Calculated properties

Calculations on MgCd3SeTe3 (Pm) with LAK yield an electron band mass of 0.14 m_0.
With DFT (PBEsol), we obtain for GaAlAsN (Pmc21) a cell volume per atom of 15.9 A^3/atom.
Calculations on MgY2GeO6 (R-3) with r2SCAN meta-GGA (remark: without LO-TO splitting) yield a highest Γ-point phonon frequency of 735 cm⁻¹.
With PET-OMAD-S (machine-learned potential), we obtain for Ta6Cu3Ag (Amm2) a cell volume per atom of 15.8 A^3/atom.
Calculations on ZrVB4 (P6/mmm) (on the lattice of TaVB4) with DFT (PBEsol) yield a ρ0λ along c of 10.81 10⁻¹⁶ Ω m².
With DFT-LDA, we obtain for BaCa (P-3m1) (remark: doubtful) an average Fermi velocity of 2.347 10⁵ m/s.
With PET-OMAD-S (machine-learned potential), we obtain for HfSn2GeO8 (Cmmm) a Voigt–Reuss–Hill shear modulus of 87.05 GPa, a VRH Young's modulus of 228.3 GPa, a Voigt-Reuss-Hill Poisson ratio ν_VRH of 0.311, a speed of sound (longitudinal, polycrystalline) of 6.549 km s⁻¹, a S-wave velocity of the polycrystalline material of 3.429 km s⁻¹ and a Debye temperature from elastic constants of 505.6 K.
With HSE06 hybrid DFT, we obtain for Sr4Ag (Pm-3m) (remark: without LO-TO splitting) a highest Γ-point phonon frequency of 134 cm⁻¹.
With r2SCAN meta-GGA, we obtain for ZrRuFePb (F-43m) a cell volume per atom of 16.5 A^3/atom.
Calculations on Hf3ZrN4 (Pmmm) with MACE-MPA-0 (machine-learned potential) (remark: without LO-TO splitting) yield a highest Γ-point phonon frequency of 479 cm⁻¹.
With SG4, we obtain for Na4BaAs2 (R-3m) a Debye temperature from elastic constants of 250.7 K.
With PET-OMAD-S (machine-learned potential), we obtain for Zn2SeTe (R3m) an energy difference ΔE with respect to the P3m1 phase of -3.31 meV per atom.
With DFT-LDA, we obtain for gallium trichloride (P-1) (under 3 GPa pressure) (remark: doubtful) a lowest ω_opt(Γ) (< 0 if imaginary) of 57.06 cm⁻¹.
With SevenNet-l3i5 (machine-learned potential), we obtain for Ti3Pt2PdGa2Al (Amm2) a Voigt–Reuss–Hill shear modulus of 27.97 GPa, a VRH Young's modulus of 78.10 GPa, a Voigt-Reuss-Hill Poisson ratio ν_VRH of 0.396, a speed of sound (longitudinal, polycrystalline) of 4.157 km s⁻¹, a S-wave velocity of the polycrystalline material of 1.724 km s⁻¹ and a Debye temperature from elastic constants of 231.3 K.
Calculations on TaVC2 (Pmmn) with DFT-LDA yield a DOS within ~0.2 eV of EF of 0.442 states/eV per atom.
With SevenNet-l3i5 (machine-learned potential), we obtain for TiV2Ga4 (I4/mmm) a cell volume per atom of 15.1 A^3/atom.